Simulation summary

[SevenNet-0 (machine-learned potential)] Li₇Mg [P-6m2], neutral hydrogen interstitial (Hᵢ), 48-atom simulation cell, Mg-rich chemical potentials: formation energy E_f = -0.6 eV
[WC] La₃Al₂GaO₉ [P-3m1], neutral lanthanum-site vacancy (V_La) (site 1 of 2), pure-element reservoirs, 45-atom supercell (remark: doubtful: it includes the strain energy of another functional's geometry): formation energy E_f = 12.4 eV